First-principles data

* iron cluster (n = 2) on a bare TiC(100) substrate, energetically best arrangement flat on the substrate: r2SCAN+rVV10 shortest Fe-Fe distance in the cluster 2.37 Å, d_min(C_surf) 1.85 Å, Bader net charge on the supported cluster (positive = electron-deficient) 0.47 e, net Hirshfeld spin moment of the cluster 6.8 μB, adhesion energy of the cluster to the support, without cluster relaxation energy (positive = attractive) 5.00 eV
* iron cluster (n = 6) on a bare TaC(100) substrate, most stable 3D or vertical isomer: r2SCAN+rVV10 shortest Fe-Fe distance in the cluster 2.35 Å, d_min(C_surf) 1.87 Å, Bader net charge on the supported cluster (positive = electron-deficient) 0.66 e, net Hirshfeld spin moment of the cluster 18.0 μB, adhesion energy of the cluster to the support, without cluster relaxation energy (positive = attractive) 12.17 eV